NiAl3Rh4Mo8 [I4/mmm] / r2SCAN / density of states within about 0.4 eV of the Fermi level: 0.622 states/eV per atom / energy of mixing from Mo2RhAl and Mo2RhNi in the P4/mmm structure: -1.570 meV/atom